With r²SCAN on r²SCAN+rVV10 geometries, we obtain for a surface Hf atom (bonded to 3 O, 4 F and H; 2.2 Å below the adsorbate-free surface's top heavy atom) beside intact adsorbed Si2H6 on fluorinated monoclinic HfO2(-111), with 18.3 F per nm² (coverage 0.76 per nm²) (remark: the surface is metastable, as it has a lower form) a ground-state Bader charge of Hf of 2.69 e.
Calculations on hafnium diffusing by the vacancy mechanism in niobium nitride Nb₄N₃ [#139] (on Nb's site, paired with a vacancy of Nb) with r²SCAN yield a Bader charge on Hf in the most stable configuration of 1.89 e, a local magnetic moment on Hf in the most stable configuration of 0 μB, a relaxation volume Ω_rel of the lowest-energy state of -1.3 Å3 and a shortest Hf–N interatomic distance in the most stable configuration of 2.19 Å.
With r²SCAN, we obtain for a tantalum–oxygen defect pair (Ta_Hf–Oᵢ) in ordered Hf₀.₅Zr₀.₅O₂ [#7] (polar orthorhombic phase, Hf and Zr in alternate (001) planes, charge -1, atom: Hf with 8 O at 2.05 to 2.36 Å, 4.2 Å from the defect) a ground-state Bader charge of Hf of 2.67 e and a shift in the QTAIM atomic charge of Hf from its value in the defect-free crystal of 0.01 e.